{"compound": "Mg2Zr3Pd3", "space_group": "P6_3/mcm", "method": "r2SCAN", "superconducting gap Δ [meV]": 1.4, "relative width of the superconducting gap distribution [%]": 54, "London penetration depth λ_L [nm]": 97, "coherence length [nm]": 18, "γ (with electron-phonon mass enhancement) [mJ/(K² mol of formula units)]": 44, "DOS at E_F summed over both spin channels [per eV per atom]": 1.16}